DFT results

Calculations on a RhAgCs2F6(1 1 0) slab (Fm-3m, #225) (slab thickness = 9.3 Å) with HSE12 yield a calculated smallest direct gap of 3.624 eV. Calculations on a PtFeTi2Sb2(1 1 0) slab (I-42d, #122) (slab thickness = 4.3 Å) with HISS yield a calculated smallest direct gap of 1.205 eV. With r²SCAN+D3(BJ), we obtain for a two-dimensional structure of ordered InTe0.25Se0.375S0.375 (Cm, #8) (number of layers: 2) a calculated smallest direct gap of 1.332 eV. With HISS, we obtain for an AlZnPS(11-20) slab (R3m, #160) (slab thickness = 5.7 Å) a calculated smallest direct gap of 2.229 eV. With HISS+SOC, we obtain for a RuPS(1 0 0) slab (P2_1/c, #14) (slab thickness = 5.3 Å) a calculated smallest direct gap of 0.834 eV. With r²SCAN+D3(BJ), we obtain for a two-dimensional structure of γ-H4NI (1-layer) a calculated smallest direct gap of 5.142 eV. Calculations on a Cd2MgSSe2(1 0 0) slab (Immm, #71) (slab thickness = 7.8 Å) with DFT-HSE06 yield a calculated smallest direct gap of 1.333 eV. With HSE12s, we obtain for a sheet of CdSnSCl2 (Cmcm) (1 layer) a calculated smallest direct gap of 3.920 eV.